DFT results

When an O atom (bonded to 1 Ga and 2 Zn; 3.23 Å from the defect) at an O vacancy holding one H (charge +1; as H on metal; the missing O was bonded to 3 Ga; nearest metals Ga at 1.8 Å, Ga at 1.9 Å, Ga at 2.9 Å, Ga at 3.5 Å and Zn at 3.5 Å) in amorphous Ga-Zn oxide (Ga:Zn = 2:1) is calculated with HSE06 on r2SCAN geometries (remark: such values missed their lab check; a learned potential made the glass), the ¹⁷O quadrupole coupling constant (C_Q) is 5.29 MHz.
We ran HSE06 on r2SCAN geometries on an O atom (bonded to 3 Ga; 2.50 Å from the defect) at an O vacancy with two H 3.9 and 4.1 Å away (charge 0; as two H on metals; the missing O was bonded to 3 Ga; the metals nearest to the vacant site are Ga at 2.1 Å, Ga at 2.1 Å, Ga at 2.8 Å, Ga at 2.9 Å and Ga at 2.9 Å) in amorphous In-Ga oxide (In:Ga = 1:5) (remark: such values missed their lab check; a learned potential made the glass; includes a lasting rearrangement of the glass) and found that its ¹⁷O quadrupole coupling constant (C_Q) is 5.68 MHz.
We ran r2SCAN with semicore states on an O atom (bonded to 3 Ga at 1.88 to 1.99 Å) in amorphous InGaO_x (In/Ga = 1/2) (sample 3, generated by quenching, no defect introduced) (remark: such values missed their lab check; a learned potential made the glass) and found that its ¹⁷O quadrupole coupling constant (C_Q) is 5.47 MHz.